Calculations on DyBi₂O₄I in P4/mmm with DFT-r2SCAN yield a high-frequency dielectric constant of 5.95, an ionic part of the relative permittivity of 19.1, a n of 2.44, a n_max − n_min of 0.184, an optical reflectivity at photon energies below E_g of 0.175 and a high-frequency polarizability α_∞ of 22.0 Å³ per formula unit. With r2SCAN and HSE06, we obtain for double perovskite NaNd₂IrO₆ a high-frequency dielectric constant of 4.80, an ionic part of the relative permittivity of 11.3, a n of 2.19, a n_max − n_min of 0.135, an optical reflectivity at photon energies below E_g of 0.139 and a high-frequency polarizability α_∞ of 17.3 Å³ per formula unit. Calculations on AgIn3Te4 in P-4m2 with DFT-HSE06 yield a high-frequency dielectric constant of 8.70, a n of 2.95, a n_max − n_min of 0.409, an optical reflectivity at photon energies below E_g of 0.244 and a high-frequency polarizability α_∞ of 51.2 Å³ per formula unit. Calculations on MgIn₂HfO₆ in R3 with DFT-HSE06 yield a high-frequency dielectric constant of 3.86, a n of 1.97, a n_max − n_min of 0.054, an optical reflectivity at photon energies below E_g of 0.106 and a high-frequency polarizability α_∞ of 14.1 Å³ per formula unit. Calculations on BaBeSiO₄ in Cm with DFT-HSE06 yield a high-frequency dielectric constant of 2.75, a n of 1.66, a n_max − n_min of 0.025, an optical reflectivity at photon energies below E_g of 0.061 and a high-frequency polarizability α_∞ of 8.41 Å³ per formula unit. With DFT-HSE06, we obtain for Lu(OH)₂Cl in Pnma a high-frequency dielectric constant of 3.26, a n of 1.81, a n_max − n_min of 0.056, an optical reflectivity at photon energies below E_g of 0.082 and a high-frequency polarizability α_∞ of 6.90 Å³ per formula unit. Calculations on MgIn₂Te₄ in I4̄ with r2SCAN and r2SCAN+rVV10 yield a high-frequency dielectric constant of 7.54, an ionic part of the relative permittivity of 2.77, a n of 2.75, a n_max − n_min of 0.029, an optical reflectivity at photon energies below E_g of 0.217 and a high-frequency polarizability α_∞ of 40.3 Å³ per formula unit. With r2SCAN+U and HSE06, we obtain for CaMo₂O₄ in Pnma a high-frequency dielectric constant of 5.52, an ionic part of the relative permittivity of 6.90, a n of 2.35, a n_max − n_min of 0.320, an optical reflectivity at photon energies below E_g of 0.162 and a high-frequency polarizability α_∞ of 12.0 Å³ per formula unit. With r2SCAN and r2SCAN+rVV10, we obtain for Cs4Sb2O5 in Cm a high-frequency dielectric constant of 3.22, an ionic part of the relative permittivity of 5.98, a n of 1.79, a n_max − n_min of 0.059, an optical reflectivity at photon energies below E_g of 0.081 and a high-frequency polarizability α_∞ of 29.4 Å³ per formula unit. With DFT-HSE06, we obtain for Sr2MnHfO6 in C2/m a high-frequency dielectric constant of 4.90, a n of 2.21, a n_max − n_min of 0.006, an optical reflectivity at photon energies below E_g of 0.142 and a high-frequency polarizability α_∞ of 16.5 Å³ per formula unit. With DFT-HSE06, we obtain for C₄H₁₂BKO₁₂Sr in P1 a high-frequency dielectric constant of 2.36, a n of 1.54, a n_max − n_min of 0.083, an optical reflectivity at photon energies below E_g of 0.045 and a high-frequency polarizability α_∞ of 21.0 Å³ per formula unit. Calculations on Mg₂VO₄ in I4₁/amd with DFT-HSE06 yield a high-frequency dielectric constant of 3.64, a n of 1.91, a n_max − n_min of 0.018, an optical reflectivity at photon energies below E_g of 0.097 and a high-frequency polarizability α_∞ of 8.06 Å³ per formula unit. Calculations on spinel HgAl₂S₄ with DFT-HSE06 yield a high-frequency dielectric constant of 6.44, a n of 2.54, a n_max − n_min of 0.000, an optical reflectivity at photon energies below E_g of 0.189 and a high-frequency polarizability α_∞ of 21.1 Å³ per formula unit. Calculations on K₂Mo₂O₇ in P1̄ with DFT-r2SCAN yield a high-frequency dielectric constant of 3.14, an ionic part of the relative permittivity of 7.29, a n of 1.77, a n_max − n_min of 0.219, an optical reflectivity at photon energies below E_g of 0.078 and a high-frequency polarizability α_∞ of 17.5 Å³ per formula unit. With r2SCAN and HSE06, we obtain for PdTiF₆ in R3̄ a high-frequency dielectric constant of 2.75, an ionic part of the relative permittivity of 4.50, a n of 1.66, a n_max − n_min of 0.040, an optical reflectivity at photon energies below E_g of 0.061 and a high-frequency polarizability α_∞ of 9.51 Å³ per formula unit. With r2SCAN+U and HSE06, we obtain for Ca₂VO₄ in P2₁/c (remark: has imaginary modes) a high-frequency dielectric constant of 3.62, a n of 1.90, a n_max − n_min of 0.103, an optical reflectivity at photon energies below E_g of 0.097, a high-frequency polarizability α_∞ of 10.3 Å³ per formula unit and a maximum polar-mode LO frequency ω_LO of 895 cm-1. With DFT-r2SCAN, we obtain for TlEr₂Cu₃S₅ in Cmcm a high-frequency dielectric constant of 8.19, an ionic part of the relative permittivity of 10.6, a n of 2.86, a n_max − n_min of 0.126, an optical reflectivity at photon energies below E_g of 0.232 and a high-frequency polarizability α_∞ of 36.7 Å³ per formula unit. In the lab, CaSiO3 (phase not stated) shows a refractive index of 1.63 (powder). In the lab, CaSiO3 (wollastonite, triclinic, P-1) shows a size of the birefringence of 0.014 (at 589 nm, natural mineral). With DFT-HSE06, we obtain for CaSiO₃ in P2₁/m a high-frequency dielectric constant of 2.66, a n of 1.63, a n_max − n_min of 0.009, an optical reflectivity at photon energies below E_g of 0.057 and a high-frequency polarizability α_∞ of 5.56 Å³ per formula unit. With DFT-HSE06, we obtain for KAsSe₂ in Cc a high-frequency dielectric constant of 4.95, a n of 2.23, a n_max − n_min of 0.387, an optical reflectivity at photon energies below E_g of 0.144 and a high-frequency polarizability α_∞ of 16.4 Å³ per formula unit. With DFT-HSE06, we obtain for Ba₃Ge₂B₆O₁₆ in P1̄ a high-frequency dielectric constant of 2.90, a n of 1.70, a n_max − n_min of 0.041, an optical reflectivity at photon energies below E_g of 0.067 and a high-frequency polarizability α_∞ of 29.7 Å³ per formula unit. Calculations on Al₂AsP in P4̄m2 with DFT-HSE06 yield a high-frequency dielectric constant of 7.68, a n of 2.77, a n_max − n_min of 0.003, an optical reflectivity at photon energies below E_g of 0.221 and a high-frequency polarizability α_∞ of 14.3 Å³ per formula unit. Calculations on CsFeMo₂O₈ in P3̄m1 with r2SCAN+U and HSE06 (remark: has imaginary modes) yield a high-frequency dielectric constant of 3.15, a n of 1.78, a n_max − n_min of 0.105, an optical reflectivity at photon energies below E_g of 0.078, a high-frequency polarizability α_∞ of 22.7 Å³ per formula unit and a maximum polar-mode LO frequency ω_LO of 971 cm-1. With DFT-r2SCAN, we obtain for Ti₃TeO₈ in P1 a high-frequency dielectric constant of 3.52, an ionic part of the relative permittivity of 6.04, a n of 1.88, a n_max − n_min of 0.221, an optical reflectivity at photon energies below E_g of 0.093 and a high-frequency polarizability α_∞ of 23.8 Å³ per formula unit. With DFT-HSE06, we obtain for GaSbO₄ in I4₁md a high-frequency dielectric constant of 3.90, a n of 1.98, a n_max − n_min of 0.079, an optical reflectivity at photon energies below E_g of 0.107 and a high-frequency polarizability α_∞ of 7.57 Å³ per formula unit.